Calculated properties

Sc3SiSe2 [Immm] by WC (remark: doubtful: it includes the strain energy of another functional's geometry) -> enthalpy of formation -1.43 eV per atom
orthorhombic BBaPd4 [Pnma, #62] by DFT-HSE06 (remark: doubtful: it includes the strain energy of another functional's geometry) -> enthalpy of formation -0.63 eV per atom
NiRu<sub>2</sub>Sc<sub>3</sub> [P4/mmm] by WC (remark: doubtful: it includes the strain energy of another functional's geometry) -> enthalpy of formation -0.58 eV per atom
C<sub>2</sub>Hf<sub>2</sub>SiZr<sub>2</sub> [Cmcm] by DFT (LDA) (remark: doubtful: it includes the strain energy of another functional's geometry) -> enthalpy of formation -0.86 eV per atom
Mo<sub>4</sub>S<sub>8</sub>SrW<sub>2</sub> [P-1] by DFT-PBEsol -> enthalpy of formation -0.93 eV per atom
NiV2Se6 [C2/m], sheet, 1 layer by rVV10 -> enthalpy of formation -0.38 eV per atom
GeNi<sub>3</sub>PdPtSi<sub>3</sub> [Pm] by LAK (remark: doubtful: it includes the strain energy of another functional's geometry) -> enthalpy of formation -0.25 eV per atom
Fe2NiGa [I4/mmm] by PET-OMat-S (machine-learned potential) -> enthalpy of formation -0.16 eV per atom
Cu<sub>2</sub>GeO<sub>3</sub> [Cc] by r2SCAN+D3(BJ) -> enthalpy of formation -0.97 eV per atom
CaPb<sub>2</sub>SrTe<sub>4</sub> [P2/m] by DFT-HSE06 -> enthalpy of formation -1.15 eV per atom
OsSbTe [P2<sub>1</sub>/c] by PET-MAD-S 1.6 (machine-learned potential) -> enthalpy of formation -0.12 eV per atom
C<sub>6</sub>Hf<sub>6</sub>MoN<sub>2</sub>Ti [Imm2] by MS-PBEl -> enthalpy of formation -1.04 eV per atom
In<sub>2</sub>Lu<sub>6</sub>O<sub>5</sub>S<sub>7</sub> [P1] by MACE-MPA-0 (machine-learned potential) -> enthalpy of formation -2.21 eV per atom
Cu<sub>7</sub>Ni<sub>2</sub> [P-62m] by MS0 (remark: doubtful: it includes the strain energy of another functional's geometry) -> enthalpy of formation 0.09 eV per atom
CaCl<sub>2</sub>O<sub>2</sub>Pb<sub>2</sub> [C2/m] by DFT-HSE06 (remark: doubtful: it includes the strain energy of another functional's geometry) -> enthalpy of formation -1.76 eV per atom
AuCo<sub>3</sub>Cu<sub>4</sub>Ru [Imm2] by DFT-HSE06 (remark: doubtful: it includes the strain energy of another functional's geometry) -> enthalpy of formation 0.09 eV per atom